formula  symmetry  case  theory  calculated bandgap [eV]
Bi3GaS3TeSe2  Pm  -  LDA  0.50
(10-10)-oriented Co3IrNb2 surface  P63/mmc, #194  8.2 Å film  HSE12s  0.00